Ge2 Ir1 (P2/m), (102) surface plane; r2SCAN; surface energy 1.15 J/m²
As3 Ca1 K1 Na1 Nb1 (Pnma); r2SCAN; density 3.70 g/cm³; energy above competing phases 86 meV/atom; cohesive energy 3.50 eV/atom
ordered Hf0.25Ti0.75O2 (Cm); r2SCAN+rVV10; density 4.99 g/cm³; energy above competing phases 62 meV/atom; cohesive energy 7.12 eV/atom
Ir1 La2 Si3 (C222_1), neutral lanthanum vacancy, μ_La at the La-rich limit; r2SCAN+rVV10; defect formation energy 4.92 eV
β-SO3 (P21/c); r2SCAN; shear modulus 7 GPa; Young's modulus 16 GPa
Hf1 Pd3 Zr2 (P4mm); r2SCAN; shear modulus 50 GPa; Young's modulus 135 GPa
Li2 Mg1 Se4 Sn1 (I-42m); r2SCAN+rVV10; energy of formation -1.08 eV per atom
Cu5 In2 O10 Sc3 (C2/m); r2SCAN; density 5.32 g/cm³; energy above competing phases 36 meV/atom; cohesive energy 5.29 eV/atom
Cu2 Hg1 S1 Se3 Sn1 (Cm), neutral copper vacancy, μ_Cu at the Cu-rich limit; r2SCAN; defect formation energy 0.54 eV
Cs2MgGeCl6 (Amm2); HSE06; calculated band gap 3.10 eV
ordered InAs1.5P1.5 (R3m), (0001) surface plane; r2SCAN; adsorption energy of whole CH4 in r2SCAN -0.15 eV
La1 Na1 O7 Ta2 (Imma); r2SCAN; calculated band gap 2.35 eV